Computed values

According to DFT-r2SCAN, WFe (#194) has a magnetic moment of 0.00 μB per atom.
At the DFT-r2SCAN level, SrRhAl (Pnma) shows a magnetic moment of 0.00 μB per atom.
According to r2SCAN+U, Zn5Mn3O8 (#6) has a magnetic moment of 0.00 μB per atom.
According to DFT-r2SCAN, Zn3InSi (#143) has a magnetic moment of 0.00 μB per atom.
At the DFT-r2SCAN level, ScHf3N5 (#194) shows a magnetic moment of 0.00 μB per atom.
At the r2SCAN+rVV10 level, Ga2Sn2O5 (#15) shows a magnetic moment of 0.00 μB per atom.
At the r2SCAN+rVV10 level, CoGa2VTe6 (P2/m) (remark: the magnetic order is undecided) shows a magnetic moment of 0.00 μB per atom.
According to r2SCAN+rVV10, ErYO2(SeO4) (#88) (remark: 4f moments left out) has a magnetic moment of 0.00 μB per atom.
At the DFT-r2SCAN level, SrW5Si3 (Pmma) shows a magnetic moment of 0.00 μB per atom.
At the DFT-r2SCAN level, Ba2MoSnAs4 (#58) shows a magnetic moment of 0.00 μB per atom.
At the DFT-r2SCAN level, TmSc3O6 (#206) (remark: 4f moments left out) shows a magnetic moment of 0.00 μB per atom.
At the DFT-r2SCAN level, Y2IrO5 (#115) (remark: the magnetic order is undecided) shows a magnetic moment of 0.12 μB per atom.
At the r2SCAN+rVV10 level, VCr2CoAs3 (#12) (remark: the magnetic order is undecided) shows a magnetic moment of 0.00 μB per atom.
According to DFT-r2SCAN, Cu2HgSiTe2S2 (C2) has a magnetic moment of 0.00 μB per atom.
According to DFT-r2SCAN, Pt2Au2IrO5 (#12) has a magnetic moment of 0.01 μB per atom.
At the r2SCAN+U+rVV10 level, CoSbO2(PO4) (P1) shows a magnetic moment of 0.00 μB per atom.